Computed values

DFT (r2SCAN) predicts that K4Cd4As2BiSb [I4mm] (biaxial ε_∥ = -3.6%, (110) plane) has a strain energy E_s of 16.25 meV per atom and a direction-averaged in-plane stress σ_ip (positive for tension) of -2.581 GPa. DFT-PBEsol gives Ga6AlPSb6 [Imm2] (biaxial ε_∥ = -3%, (001) plane) a strain energy E_s of 14.79 meV per atom and a direction-averaged in-plane stress σ_ip (positive for tension) of -3.021 GPa. DFT-PBEsol predicts that SrHOCl [P6_3mc] (biaxial ε_∥ = +1.5%, (11-20) plane) has a strain energy E_s of 1.415 meV per atom and a direction-averaged in-plane stress σ_ip (positive for tension) of 0.966 GPa. DFT (r2SCAN) predicts that AgCu8 [P-31m] (+0.5% uniaxial strain parallel to [1-100]) has a strain energy E_s of 0.119 meV per atom and a uniaxial stress (tension positive) of 0.829 GPa. PET-OMat-S (machine-learned potential) gives CaMn2Sb2 [P-3m1] (biaxial ε_∥ = +3%, (0001) plane) (remark: not the ground state; doubtful: it relaxed to a cell whose proportions differ from the given one's by over 8%) a strain energy E_s of 10.04 meV per atom and a direction-averaged in-plane stress σ_ip (positive for tension) of 1.990 GPa. PET-OMat-S (machine-learned potential) predicts that BiTe (bismuth monotelluride) [Fm-3m] (biaxial ε_∥ = -1.5%, (001) plane) has a strain energy E_s of 4.077 meV per atom and a direction-averaged in-plane stress σ_ip (positive for tension) of -1.283 GPa. DFT-PBEsol predicts that DyAgCu4 [F-43m] (biaxial ε_∥ = -1%, (111) plane) (remark: doubtful: the reference from which the result counts may be unsound) has a strain energy E_s of -18.72 meV per atom. MACE-MPA-0 (machine-learned potential) predicts that Hf2S (dihafnium sulfide) [P6_3/mmc] (-0.8% uniaxial strain parallel to [1-100]) has a strain energy E_s of 0.780 meV per atom and a uniaxial stress (tension positive) of -1.571 GPa.